Simulation summary

When a B-on-Al substitution (BAl) in 2H-aluminium nitride is calculated with DD-RSH-CAM, the charge-state transition level (2+/0) referenced to the VBM is 0.54 eV and the charge-state transition level (2+/0) under the CBM is 5.86 eV.
When the CNH₂ adsorbate on Mo(321) is calculated with r²SCAN+rVV10//rev-vdW-DF2 (remark: the same calculation in rev-vdW-DF2 missed its lab check), the formation energy referenced to gas-phase CH₄, NH₃ and H₂ is 0.44 eV.
When an O atom (bonded to 2 In and 1 Zn; 3.03 Å from the defect) at an O vacancy (charge 0; the missing O was bonded to 1 In, 1 Ga and 1 Zn; nearest metals Ga at 1.6 Å, Zn at 1.7 Å, In at 2.3 Å, In at 3.0 Å and Zn at 3.1 Å) in non-crystalline In–Ga–Zn oxide with [In]:[Ga]:[Zn] = 4:2:3 is calculated with LAK on r²SCAN geometries (remark: such values missed their lab check; a learned potential made the glass), the ¹⁷O quadrupole coupling C_Q (eQV_zz/h) is 4.78 MHz.
When a P-on-N substitution (PN) in wurtzite gallium(III) nitride (neutral) is calculated with DFT (r2SCAN), the P-Ga bond length (3 nearest Ga atoms) is 2.20 Å, the stretching force constant between phosphorus and each of its 3 nearest gallium atoms is 12.4 eV/Å², the d(P–Ga) for the 4th nearest Ga atom is 2.21 Å and the bond-stretching force constant k between P and its 4th closest Ga atom is 11.5 eV/Å².
When (Ge, Ti)-codoped t-ZrO₂ (P42/nmc) with dopants on 3.12% and 3.12% of cation sites, respectively (stress-free, one quasi-random Zr30GeTiO64 cell) is calculated with hybrid DFT (HSE06) (remark: the same calculation in r2SCAN+rVV10 missed its lab check; the cell is held, and may deform if free), the average clamped static dielectric constant is 48.2, the smallest principal component of the clamped static dielectric tensor is 19.1, the intermediate principal static κ at fixed strain is 61.0 and the largest principal static dielectric constant at fixed strain is 64.5.
When a Mg–vacancy defect pair (MgIn–VO) in bixbyite indium sesquioxide (space group Ia3̄) (charge +2, spin 1/2, on the In site with 6 O at a mean 2.19 Å, about C1 symmetry, nucleus: In with 6 O at 2.17 to 2.19 Å, 3.68 Å from the atom with the most spin) is calculated with hybrid DFT (HSE06) (remark: the isotropic part lacks core polarization), the isotropic hyperfine coupling constant a_iso for ¹¹⁵In is -47.8 MHz and the axial component of the ¹¹⁵In hyperfine tensor, (A∥ − a_iso)/2 is -0.95 MHz.
We ran r²SCAN-D4//PBE0-D3(BJ) on the gas-phase reaction ReCp(CO)2(thf) → ReCp(CO)(thf) + CO (thf: tetrahydrofuran) (remark: not checked against measurements) and found that its bond dissociation energy at 298 K (as an enthalpy) is 281.8 kJ/mol.
When AlN (wurtzite), Sc content 25% of cation sites ((0001) film at -2% biaxial strain, one quasi-random Al36Sc12N48 cell, single domain) is calculated with DFT (r2SCAN) (remark: not checked against measurements), the clamped-film piezoelectric coefficient d33,f along the film normal is 5.25 pm/V.
When a S–Te defect pair (SSi–TeSi) in c-elemental silicon (charge 0) is calculated with DFT (r2SCAN) (remark: such values missed their lab check; one k-point can split like atoms by about 0.3 eV; the frozen core may make Si's shifts 10 to 20% too large), the ΔE_B(Si 2p) relative to the perfect crystal (initial state, mean of 3 atoms 2.9 Å from the defect centre) is 0.62 eV, the ΔE_B(Si 2p) relative to the perfect crystal (initial state, mean of 3 atoms 3.5 Å from the defect centre) is 0.54 eV, the ΔE_B(Si 2p) relative to the perfect crystal (initial state, mean of 2 atoms 3.9 Å from the defect centre) is 0.16 eV, the ΔE_B(Si 2p) relative to the perfect crystal (initial state, mean of 2 atoms 4.2 Å from the defect centre) is 0.15 eV, the ΔE_B(Si 2p) relative to the perfect crystal (initial state, mean of 3 atoms 4.6 Å from the defect centre) is -0.01 eV and the ΔE_B(Si 2p) relative to the perfect crystal (initial state, mean of 3 atoms 5.3 Å from the defect centre) is 0.03 eV.
We ran r²SCAN+rVV10 on ZnMe2 adsorbed on amorphous Al2O3 with 7.2 OH per nm² (coverage 0.90 per nm², intact) (remark: one small patch, and a learned potential made the glass; the surface is metastable, as it has a lower form) and found that its total Bader charge summed over the adsorbate atoms, net of nuclear charge is -0.03 e and its adsorption-induced change in vacuum level, ΔE_vac is 0.19 eV.
We ran ωB97M-V//ωB97X-D3(BJ) on the gas-phase dissociation C5F12⁻ (much stretched) → n-C3F7 + C2F5⁻ (parent molecule: perfluoropentane) (remark: not checked against measurements) and found that its energy of dissociation at 0 K is 1.94 eV.
When a substitutional platinum impurity on a host site 3.9 Å below the stepped (101̄5) face of ruthenium is calculated with r²SCAN+rVV10 on rescaled rev-vdW-DF2 geometries (remark: the same calculation in rev-vdW-DF2 missed its lab check on pure metals), the substitution energy of Pt for Ru relative to bulk Pt and bulk Ru is -0.03 eV.
When OH adsorbed on bare wurtzite ZnO(10-10) (coverage 0.75 per nm², intact) is calculated with r²SCAN+rVV10 (remark: a self-trapped state could be lower; the gap nearly closes, so it's sensitive to the cell and method), the total Bader charge summed over the adsorbate atoms, net of nuclear charge is -0.65 e, the adsorption-induced change in vacuum level, ΔE_vac is 0.02 eV and the adsorbate spin magnetic moment from Hirshfeld partitioning (absolute value) is 0.00 Bohr magnetons.
We ran transition-state theory on r²SCAN+rVV10 on the reaction Hf(NMe2)4 → C8H23HfN4* + H* (by C-H scission; Hf(NMe2)4 = tetrakis(dimethylamido)hafnium) at a full inhibitor layer of trichloro(propyl)silane (bound by Si(nPr)Cl3 → SiC3H7* + 3 Cl*; 1.3 per nm²) on pristine W(110) (1.48 nm² cell, gas at 10 Pa) (remark: not checked against measurements; the inhibitors move aside, over an unknown barrier; with estimated vibrations) and found that its log10 of the prefactor of the reaction from the adsorbed state in s⁻¹ at 250 °C is 13.1 and its lg(k/s⁻¹) for the reaction starting from the adsorbed state, 250 °C is 2.8.
We ran r²SCAN+rVV10 on pseudomorphic ruthenium on a bare ZrN (100) surface (remark: this method missed its lab check on wetting; a stack has a lower form in a 2×2 cell) and found that its differential formation energy per atom of monolayer 2 (reference: unstrained bulk metal) is 0.36 eV and its differential formation energy per atom of monolayer 3 (reference: unstrained bulk metal) is 0.19 eV.
We ran DFT (r2SCAN) on an O atom (bonded to 4 In; 2.93 Å from the defect) at an O vacancy holding one H (charge -1; as H on metal; the missing O was bonded to 1 In, 2 Ga and 1 Zn; nearest metals Ga at 1.8 Å, In at 2.0 Å, In at 2.2 Å, Zn at 2.5 Å and In at 3.2 Å) in amorphous In-Ga-Zn oxide (In:Ga:Zn = 1:2:1) (remark: such values missed their lab check; a learned potential made the glass; the structure isn't a minimum in HSE06; metals trap two of the electrons, and in HSE06 such forms are almost never as stable as charge +1) and found that its ¹⁷O quadrupole coupling C_Q (eQV_zz/h) is 2.43 MHz and its EFG asymmetry parameter η is 0.56.
When Sn-substituted rutile TiO₂ (1 Sn_Ti per 8-f.u. cell) ((110) film clamped to the lattice of RuO2, space group C2/m, the ideal rutile cell's axes a ≤ b, single domain at 0 K and fixed strain) is calculated with DFT-LDA (remark: the same calculation in r2SCAN+rVV10 missed its lab check; a very soft mode makes the permittivity uncertain normal to the film; functionals disagree on whether it's polar; undoped rutile TiO2 comes out much too soft), the Tr(ε_static)/3 is 242, the static out-of-plane permittivity is 255, the static dielectric constant along a is 219, the zero-frequency dielectric constant for E ∥ b is 219 and the static permittivity parallel to the c axis is 289.
When the first intermediate (IM1) in the aqueous reaction of the HF₂⁻ ion with Si(NH₂)(OH)₂-NH₂ (silicon nitride cluster model, Si-N cleavage) (3 further explicit waters, etchant at 1 mol/L, associative path; at this point: adduct) is calculated with B3LYP-D4/C-PCM, the Si–N(leaving group) distance is 1.749 Å, the new Si–F bond length is 1.716 Å and the ∠(new ligand–central atom–leaving group) is 91 deg.
We ran PBE0-D3(BJ)/SMD//B3LYP-D4 on the aqueous cleavage of the Si-N bond of Si(NHSiH3)(NH2)2-NHSiH3 (a cluster model of silicon nitride) by OH⁻ (3 further explicit waters, etchant at 1 mol/L, associative path) (remark: this method missed its lab check; the change with temperature is unreliable; ωB97M-V's Si-N barriers are far below those from measured etch rates) and found that its log10 of the Eyring rate constant per bond (s⁻¹) at 80 °C and 1 M etchant is 2.1.
When a Mn atom (bonded to 5 C and Mn; one of 2 alike) of gaseous dimanganese decacarbonyl (Mn2(CO)10) (isolated molecule) is calculated with HSE06 ΔSCF on r²SCAN+rVV10 geometries (remark: its lab check passed, but lacked some of these elements; its calibration, in a metal, may not carry over; less sure for a transition metal in a compound), the vacuum-referenced Mn 2p3/2 core-level binding energy calibrated against one experimental peak is 646.75 eV.
When a surface Ru atom (bonded to 6 Al and 4 Ru, and to C of the adsorbate; 0.1 Å above the adsorbate-free surface's top heavy atom) beside intact adsorbed CF3 on clean (110) surface of RuAl (coverage 1.00 per nm²) is calculated with r²SCAN ΔSCF on r²SCAN+rVV10 geometries (remark: its lab check passed, but had no case like this; at best metastable, as a reacted form is lower), the Ru 3d5/2 binding energy shift relative to the substrate peak is 0.35 eV, the Ru 3d5/2 CLS in the initial-state approximation, relative to the substrate peak is 0.36 eV and the final-state component of the Ru 3d5/2 CLS (referenced to the substrate line) is -0.01 eV.
We ran B2GP-PLYP-D3(BJ)//ωB97X-D3(BJ) on the gas-phase dissociative ionization e⁻ + SiCl2BrI → SiCl2Br⁺ + I + 2 e⁻ (remark: not checked against measurements) and found that its thermodynamic threshold (T = 0 K) is 10.77 eV.
We ran DD-PBE0 on interstitial O in amorphous InGaZnO4 of low density (5.53 g/cm³) (at a site where it rests at charge 0 as a peroxide ion, with O bonded to Zn at 2.09 Å, In at 2.12 Å, and O bonded to Zn at 2.14 Å, In at 2.15 Å) (remark: a learned potential made the glass; not checked against measurements, and a related check on crystals missed; one site in one model) and found that its charge-state transition level (0/2-) under the CBM is 1.90 eV and its charge-state transition level (0/2-) referenced to the VBM is 1.74 eV.
We ran r²SCAN+rVV10 on GaN (wurtzite), Er content 25% of cation sites (stress-free, one quasi-random Ga36Er12N48 cell, lowest unconstrained path found for polarization reversal in 48 formula units) (remark: 4f levels left out) and found that its average volume per cation in the transition-state structure is 25.70 Å^3, its c/a at the transition state is 1.577 and its calculated band gap (at the transition state) is 1.97 eV.